Computed values

optB88-vdW//rev-vdW-DF2 gives SiClI* → SiCl* + I* on the Mo/Si-terminated (110) surface of tetragonal MoSi2 (remark: not checked against measurements) a reaction energy (each species adsorbed separately) of -0.10 eV.
HSE06 on r2SCAN geometries gives an O atom (bonded to 3 In and 1 Zn; 3.34 Å from the defect) at interstitial H (charge +1; as a hydroxyl; nearest metals Zn at 2.5 Å, In at 2.5 Å, Ga at 2.7 Å, In at 2.7 Å and In at 2.9 Å) in a-InGaZnO (In:Ga:Zn = 2:1:1) (remark: such values missed their lab check; a learned potential made the glass; includes a lasting rearrangement of the glass) a quadrupole coupling C_Q of ¹⁷O of 3.57 MHz.
ωB97X-D3(BJ) predicts that the reactant complex of the gas-phase ligand exchange HfHCl3 + BH3 → HfH2Cl2 + BH2Cl (singlet) has a B-Cl distance (bond that the reaction forms) of 3.77 Å and a B-Cl Mayer bond order (bond that the reaction forms) of 0.00.
HISS predicts that an interstitial B atom (B_i) in α-quartz SiO2 (space group P3221) (net spin 1 μB at charge 0 and 0 μB at charge -1, in a metastable form at charge -1) (remark: one charge is never the lowest (negative U); a lower electronic state was found; such values missed their lab check) has a relaxation energy (charge 0, from the geometry of charge -1) of 2.70 eV and a relaxation energy (charge -1, from the geometry of charge 0) of 2.30 eV.
r2SCAN+rVV10 predicts that a 3-atom Au cluster adsorbed on Si(111) whose top Si atoms each carry one CH3 (lowest form found, unreacted with the surface) (remark: this method missed its lab check; may include a change of the surface itself; an atom lies within the surface; includes the cost of raising sunken adatoms to the surface; the intact adatom is only metastable; rests on an intact structure that is metastable against reacting with the surface) has a binding energy per atom against isolated adatoms (positive if bound) of 1.01 eV and an energy to detach one atom as an isolated adatom of 1.04 eV.
r2SCAN-D4//ωB97X-D3(BJ) gives the gas-phase reaction InF3 + CH3SH → In(CH3S)F2 + HF a reaction enthalpy at 298 K of -44.7 kJ/mol.
harmonic transition-state theory on RPBE//rev-vdW-DF2 gives the reaction Ta(CH3)3(NH)Cl2* → Ta(CH3)2(NH)Cl2* + CH3* on N-terminated ε-TaN(10-11) a log10 of the forward rate constant in s⁻¹ (200 °C) of 12.0, a log10 of the forward rate constant in s⁻¹ (300 °C) of 12.1, a log10 of the forward rate constant in s⁻¹ (400 °C) of 12.1 and a log10 of the backward rate constant in s⁻¹ (300 °C, per site at unit coverages) of -6.0.
optB86b-vdW gives parallel (P) GaSe-type InS on ZrSe2, stacked AbC AbbA from bottom to top (sites lettered from the bottom, anions in capitals, strained to a common lattice) (remark: not checked against measurements) an electrostatic potential step (vacuum above minus below) of -19.5 mV, an interlayer shear mode of rigid layers of 16.7 cm-1 and an interlayer breathing mode of rigid layers of 29.4 cm-1.
r2SCAN with half a core hole gives an O atom (neighbours Ga at 1.86 Å (which has 4 O), Ga at 1.98 Å (5 O), In at 2.18 Å (6 O), In at 2.26 Å (5 O); 3.97 Å from the defect) at an O vacancy (charge 0; the missing O was bonded to 2 In and 1 Ga; nearest metals In at 1.7 Å, In at 1.9 Å, Ga at 2.6 Å, Ga at 3.1 Å and Ga at 3.4 Å) in a-InGaZnO (In:Ga:Zn = 3:2:1) (remark: such values missed their lab check; a learned potential made the glass) a shift of the onset of the O K-edge absorption (relative to the same atom without the defect) of -0.29 eV and a shift of the centroid of the O K-edge absorption (relative to the same atom without the defect) of -0.07 eV.
HSE06 on r2SCAN geometries gives a Zn atom (bonded to 4 O; 3.76 Å from the defect) at an O vacancy holding one H (charge -1; as H on metal; the missing O was bonded to 4 In; nearest metals In at 2.0 Å, In at 2.4 Å, Zn at 2.6 Å, In at 2.8 Å and In at 2.8 Å) in amorphous In-Ga-Zn oxide (In:Ga:Zn = 10:1:1) (remark: such values missed their lab check; a learned potential made the glass; it may ionize in a larger cell; metals trap two of the electrons, and in HSE06 such forms are almost never as stable as charge +1; includes a lasting rearrangement of the glass; the sign means little, as η is near 1) a quadrupole coupling C_Q of ⁶⁷Zn of -6.2 MHz.
DD-r2SCAN predicts that the La–O complex (La_Al–O_i) in corundum (Al2O3) (in its lowest form at each charge) (remark: not checked against measurements) has a transition level above valence band (+1/0) of 2.37 eV, a pressure coefficient of the transition level's height above the valence band (+1/0) of -3 meV/GPa and a pressure coefficient of the transition level's depth below the conduction band (+1/0) of 53 meV/GPa.
r2SCAN gives an O atom (bonded to 3 Ga; 3.34 Å from the defect) at an O vacancy (charge +2; the missing O was bonded to 3 Ga; nearest metals Ga at 1.9 Å, Ga at 2.2 Å, Ga at 2.6 Å, In at 2.8 Å and Ga at 3.1 Å) in amorphous In-Ga mixed oxide with a molar In-to-Ga ratio of 1:2 (remark: not checked against measurements; a learned potential made the glass; includes a lasting rearrangement of the glass; without the cell's charged background, about 0.2 eV higher per unit of positive charge; with the core hole its sign may differ) an initial-state O 1s binding-energy shift (relative to its element's mean in the defect-free film) of -0.08 eV and an initial-state O 1s binding-energy shift (relative to the same atom without the defect) of -0.45 eV.
r2SCAN ΔSCF predicts that an O atom (neighbours In at 2.06 Å (which has 6 O), In at 2.09 Å (5 O), In at 2.12 Å (6 O), In at 2.36 Å (6 O)) in amorphous In-Ga mixed oxide with a molar In-to-Ga ratio of 2:1 (defect-free, quenched sample 4) (remark: not checked against measurements; a learned potential made the glass) has a core-level O 1s binding-energy shift (relative to its element's mean in the defect-free film) of -0.09 eV.
RPBE predicts that a near-interface Si dangling bond with two O and one Si back-bonds at SiO2 on Si(110) (1.4 Å into the amorphous SiO2 from interface 1, total charge 0, reaction: Si• + HF → Si-F + H) (remark: one path at one site in one model; the released atom ends up bonded, not free; the climb out of an intermediate well exceeds this barrier; more than one step, with one saddle converged; not checked against measurements) has a forward barrier of 0.07 eV.
harmonic transition-state theory on r2SCAN+rVV10//rev-vdW-DF2 predicts that cyclo[C(CH2O)CHCHCHCH]_ad + O_ad → cyclo[C(CHO)CHCHCHCH]_ad + OH_ad on the (100) surface of Rh (remark: the same calculation in rev-vdW-DF2 missed its lab check on barriers) has a log10 of the forward rate constant in s⁻¹ (200 °C, per site at unit coverages) of -0.6, a log10 of the forward rate constant in s⁻¹ (300 °C, per site at unit coverages) of 1.7, a log10 of the forward rate constant in s⁻¹ (400 °C, per site at unit coverages) of 3.4 and a log10 of the backward rate constant in s⁻¹ (300 °C, per site at unit coverages) of -0.9.
r2SCAN+rVV10 on rescaled r2SCAN geometries gives an interstitial B atom (B_i) in W (space group Pm-3n) (most stable site, B next to 7 W, B taken from α-rhombohedral B) (remark: the same calculation in r2SCAN missed its lab check on heats of solution) a solution energy (without zero-point energy) of 1.91 eV.
rev-vdW-DF2 predicts that the reaction (EtCp)* → cyclo[C(CHCH3)CHCHCHCH]* + H* on Co/Si-terminated CoSi2(110) has a C-H distance in the transition state (breaking bond) of 1.54 Å, a magnitude of the transition state's imaginary frequency (rigid slab) of 728 cm-1, a net Bader charge on the adsorbate in the transition state of -2.31 e and a zero-point correction to the forward barrier of -0.12 eV.
r2SCAN gives an O atom (bonded to 1 In, 1 Ga and 2 Zn; 3.65 Å from the defect) at interstitial H (charge +1; as a hydroxyl; nearest metals Zn at 2.4 Å, Zn at 2.4 Å, In at 2.5 Å, In at 2.6 Å and In at 2.7 Å) in a-InGaZnO (In:Ga:Zn = 2:1:3) (remark: not checked against measurements; a learned potential made the glass; without the cell's charged background, about 0.2 eV higher per unit of positive charge; with the core hole its sign may differ) an initial-state O 1s binding-energy shift (relative to its element's mean in the defect-free film) of -0.02 eV and an initial-state O 1s binding-energy shift (relative to the same atom without the defect) of 0.06 eV.
LAK on r2SCAN geometries gives an O atom (bonded to 4 In; to 3 In without the defect; 2.63 Å from the defect) at an O vacancy holding two H (charge 0; as two H on metals; the missing O was bonded to 3 In; nearest metals In at 2.0 Å, In at 2.1 Å, In at 2.2 Å, In at 3.3 Å and Zn at 3.3 Å) in amorphous In-Zn mixed oxide with a molar In-to-Zn ratio of 5:1 (remark: such values missed their lab check; a learned potential made the glass) a quadrupole coupling C_Q of ¹⁷O of 2.28 MHz.
RPBE on rescaled r2SCAN geometries predicts that interstitial N paired with W substituting for Mo in Mo (space group Im-3m) (108-site supercell, 3.55 Å apart, sharing 2 host neighbours, N beside 6 Mo) (remark: not checked against measurements) has a binding energy (positive if they attract) of -0.011 eV.
r2SCAN+rVV10 predicts that Pd substituting for Cd (PdCd) in wurtzite CdSe (remark: the spin is unsure) has a unpaired electrons (charge 0) of 2, a unpaired electrons (charge -1) of 1, a local moment on the Pd atom (charge 0, in its PAW sphere) of 0.92 μB and a local moment on the Pd atom (charge -1, in its PAW sphere) of 0.59 μB.
LAK on r2SCAN geometries gives an O atom (bonded to 2 In and 1 Zn; 2.92 Å from the defect) at an O vacancy holding one H (charge +1; as H on metal; the missing O was bonded to 2 In and 2 Zn; nearest metals Zn at 1.9 Å, In at 2.1 Å, In at 2.2 Å, Zn at 2.3 Å and Zn at 3.0 Å) in amorphous In-Zn mixed oxide with a molar In-to-Zn ratio of 1:1 (remark: such values missed their lab check; a learned potential made the glass) a quadrupole coupling C_Q of ¹⁷O of 3.78 MHz.
rev-vdW-DF2 predicts that an ordered monolayer of the phosphonic acid C18H39O3P (R-PO(OH)2 → RPO3H* + ½ H2, R = octadecyl) on bare (111)-oriented aluminum surface (3.63 molecules per nm², 1 per cell) (remark: this kind of calculation missed its lab check; such tilts were far too large) has a tilt of the tails from the surface normal of 51 degrees.
HISS predicts that N_O near the SiO2/GaN polar-face interfaces (1.3 Å into the amorphous SiO2 from interface 1, the Ga face, (0001), of GaN against SiO2, at a site bonded to 1 Ga + 1 Si) (remark: one site in one model; includes a wider rearrangement of the stack; not converged with the cell's size; the same calculation in HSE06 missed its lab check) has an effective correlation energy U (charge +2) of -1.04 eV.
PBEsol predicts that the band of the Si-N stretch of NH2 bonded to Si (mixed with the motion of the slab's own bonds; 4 modes per cell) at the reacting site before the step N-H* + HfCl4 → N-HfCl3* + HCl on β-Si3N4(0001) surface terminated with 6.0 NH2 and 6.0 NH per nm² (1.5 nm² cell) has a mean length of the stretching bonds of 1.732 Å.
r2SCAN on HSE06 geometries predicts that N on O's site next to interstitial Ga in β-Ga2O3 (space group C2/m) (charge +1, spin 1/2, on the O site with 3 Ga at a mean 1.87 Å, about Cs symmetry) (remark: this charge is never the stable one) has a net spin on all the Ga atoms of 0.49 electrons, a net spin on all the N atoms of 0.00 electrons and a net spin on all the O atoms of 0.51 electrons.
r2SCAN gives Se on F's site in alpha-AlF3 (space group R-3c) a Bader charge of the Se atom (defect charge +5) of 2.52 e, a Bader charge of the Se atom (defect charge +4) of 1.93 e, a Bader charge of the Se atom (defect charge +3) of 1.29 e, a Bader charge of the Se atom (defect charge +1) of -0.08 e, a Bader charge of the Se atom (defect charge 0) of -0.72 e and a Bader charge of the Se atom (defect charge -1) of -1.43 e.
r2SCAN on r2SCAN+rVV10 geometries predicts that a Cl atom (in Cl3Si; bonded to Si) of the adsorbed product of the step SiCl3* → SiCl2* + Cl* (earlier: Si2Cl6 dissociates at its bond to SiCl3; SiCl3 = trichlorosilyl) on clean TiN(100) surface (coverage 0.86 per nm²) (remark: the program warned about the relaxation's electronic state; the product may have lower forms) has a Bader charge of Cl (ground state) of -0.74 e.
r2SCAN predicts that an O atom (bonded to 1 In and 2 Ga; 3.98 Å from the defect) at interstitial H (charge -1; as H on metal; nearest metals In at 1.8 Å, In at 2.3 Å, Ga at 2.4 Å, Ga at 2.6 Å and Ga at 2.9 Å) in amorphous In-Ga mixed oxide with a molar In-to-Ga ratio of 3:1 (remark: not checked against measurements; a learned potential made the glass; it may ionize in a larger cell; usually not the lowest form at this charge; without the cell's charged background, about 0.2 eV higher per unit of positive charge; with the core hole its sign may differ) has an initial-state O 1s binding-energy shift (relative to its element's mean in the defect-free film) of -0.37 eV and an initial-state O 1s binding-energy shift (relative to the same atom without the defect) of -0.10 eV.
r2SCAN predicts that the B–In complex (BGa–InGa) in wurtzite GaN (in its lowest form at each charge) (remark: not checked against measurements) has a lowest principal value of the elastic dipole (positive if it expands the crystal) (charge +1, Fermi level at the valence band top) of -2.5 eV, a middle principal value of the elastic dipole (positive if it expands the crystal) (charge +1, Fermi level at the valence band top) of -0.1 eV and a highest principal value of the elastic dipole (positive if it expands the crystal) (charge +1, Fermi level at the valence band top) of 6.3 eV.
r2SCAN predicts that an SnS-type monolayer of SnSiSSe (Si and Se above, Sn and S below) (in a form with the polar displacement along the diagonal, on its own relaxed lattice) (remark: not checked against measurements; the gap closes away from the polar form, so it's sensitive to the k-mesh) has an energy relative to the polar form of 128.88 meV per 4-atom cell.
r2SCAN+rVV10 predicts that the reaction Si-Si + HCl → Si-Cl + H-Si of one molecule with one Si-Si bond in silicon-rich hydrogenated amorphous silicon nitride (SiN:H) with 13% H (modelled as Si52N56H16) (at one 2.6 Å bond picked for a low product, with the attacked Si bonded to 2 N and 2 Si, and the leaving Si to 1 N and 3 Si at angles of 109°, 112° and 126° to the bond, before the molecule comes) (remark: the glass is a bond-switching model) has a Bader charge of the attacked Si of 1.58 e and a Bader charge of the leaving Si of 0.91 e.